We ran PBEsol on K3LaTb2S6 [#12] and found that its mean distance from Tb to its 6 nearest neighbours is 2.756 Å and its mean distance from La to its 6 nearest neighbours is 2.859 Å.